Computed values

Calculations on Sr3Sc4O9 (space group R3) with SOGGA (remark: doubtful: it includes the strain energy of another functional's geometry) yield a formation energy of -3.28 eV atom⁻¹. With SevenNet-l3i5 (machine-learned potential), we obtain for BaLaZn2Si2 (space group P-3m1, no. 164) a formation energy of -0.56 eV atom⁻¹. Calculations on Ga2Al2N3Sb (space group Cmm2) with DFT-LDA yield a formation energy of -0.40 eV atom⁻¹. With r2SCAN+rVV10, we obtain for pretulite (ScPO4) a formation energy of -3.23 eV atom⁻¹. With DFT (PBEsol), we obtain for TaOsRh2 (space group P4/mmm, no. 123) a formation energy of -0.43 eV atom⁻¹. With hybrid DFT (HSE06), we obtain for Rb2Mg2H4ClF (space group I4/mmm, no. 139) a formation energy of -1.00 eV atom⁻¹. Calculations on Sr4NBiO (space group I4mm, no. 107) with MACE-MPA-0+D3(BJ) (machine-learned potential) yield a formation energy of -1.23 eV atom⁻¹. Calculations on B2PN (space group P-4m2, no. 115) with hybrid DFT (HSE06) yield a formation energy of -0.34 eV atom⁻¹. With hybrid DFT (HSE06), we obtain for Zr2AuZn (space group P4mm, no. 99) (remark: doubtful: it includes the strain energy of another functional's geometry) a formation energy of -0.38 eV atom⁻¹. With PET-OMat-S (machine-learned potential), we obtain for Sc2GeS (space group R-3m, no. 166) a formation energy of -1.34 eV atom⁻¹. With SevenNet-l3i5 (machine-learned potential), we obtain for PdAuMg (space group I4mm, no. 107) a formation energy of -0.54 eV atom⁻¹. Calculations on TiVGe (space group Ima2, no. 46) with hybrid DFT (HSE06) (remark: doubtful: it includes the strain energy of another functional's geometry) yield a formation energy of -0.42 eV atom⁻¹. Calculations on VMo5Al2 (space group P-4m2) with rev-vdW-DF2 (remark: doubtful: it includes the strain energy of another functional's geometry) yield a formation energy of -0.22 eV atom⁻¹. Calculations on PtAl4Ga (space group P4/mmm, no. 123) with optB88-vdW yield a formation energy of -0.53 eV atom⁻¹. With RPA@r2SCAN, we obtain for KAgTe (space group P-6m2, no. 187) a formation energy of -0.73 eV atom⁻¹. Calculations on HfCuAl2 (space group P4/mmm, no. 123) with DFT (r2SCAN) yield a formation energy of -0.39 eV atom⁻¹. Calculations on Mo2RuNi (space group I4/mmm, no. 139) with DFT (r2SCAN) yield a formation energy of 0.01 eV atom⁻¹. Calculations on BaZrSe3 (space group Cmmm, no. 65) with MACE-MPA-0 (machine-learned potential) yield a formation energy of -1.57 eV atom⁻¹. With DFT (r2SCAN), we obtain for SbGa4As5 (space group R3m) a formation energy of -0.24 eV atom⁻¹. With hybrid DFT (HSE06), we obtain for BeSiAs2 (space group Pna21, no. 33) a formation energy of -0.30 eV atom⁻¹. Calculations on AlInO2 (space group I4mm) with MACE-MPA-0 (machine-learned potential) yield a formation energy of -1.98 eV atom⁻¹. With r2SCAN+D3(BJ)-ATM, we obtain for Li2AcBSe4 (space group I-42m, no. 121) a formation energy of -1.36 eV atom⁻¹. Calculations on Mo2BGa (space group P63/mmc, no. 194) with r2SCAN+SOC yield a formation energy of -0.26 eV atom⁻¹. Calculations on Cu2BiAlOSe3 (space group P1, no. 1) with DFT-LDA yield a formation energy of -0.64 eV atom⁻¹.